LAK on r2SCAN geometries predicts that a Ga atom (neighbours O at 1.79, 1.88 and 1.89 Å; nearest metal Zn at 2.99 Å; 1.79 Å from the defect) with the most spin in its sphere at an O vacancy (charge +1; the missing O was bonded to 2 Ga and 2 Zn; nearest metals Ga at 1.8 Å, Zn at 2.0 Å, Zn at 2.3 Å, Ga at 2.4 Å and Ga at 3.6 Å) in non-crystalline InGaZnO4 formed by cooling at 3 kelvin per picosecond (remark: a learned potential made the glass; this form is never the stable one in HSE06) has a s-orbital spin population in the atom's PAW sphere of 0.070 electrons, a l = 1 projected spin population in the atom's PAW augmentation sphere of 0.088 electrons and a net spin of d character in the atom's projector augmented-wave sphere of 0.012 electrons.